Calculated properties

compound & symmetry & case & theory & result \\
\hline
InNbO$_4$ (indium orthoniobate) & Cmmm & - & DFT-PBE & calculated E$_{gap}$ 2.01 eV \\
Zn$_3$CdMgTe$_5$ & R3m & - & DFT-PBEsol & V/N 30.2 Å3/atom \\
SnGe$_4$Si$_7$ & Cm & +2.25% uniaxial strain along [010] & DFT-PBE & hole eff. mass (directional harmonic avg.) 0.140 m₀; strain energy E$_s$ 4.489 meV/atom; longitudinal stress in uniaxial tension (+) or compression (−) 2.800 GPa \\
Mn$_2$OS & P$\bar{4}$m2 & - & RPBE & largest on-site spin moment 3.987 Bohr magnetons \\
NiCoMn$_2$ & Pmmm & -2% biaxial strain in the (001) plane & DFT (LDA) & net magnetization 0.00 μ_B/atom \\
ZrCoP$_2$ & P4/nmm & +3% uniaxial strain along [001] & DFT-PBE & minimum optical phonon frequency ω$_{min}$ at the Γ point (imaginary modes negative) 94.57 1/cm \\
Ga4P2AsSb & Amm2 & -3% uniaxial strain along [100] & DFT-r2SCAN & strain energy E$_s$ 8.516 meV/atom; longitudinal stress in uniaxial tension (+) or compression (−) -4.033 GPa \\
Mg2Zn2S3Se & P3m1 & on the lattice of Cd2Zn2S3Se & PET-OMat-S (machine-learned potential) & bulk modulus K 43 GPa \\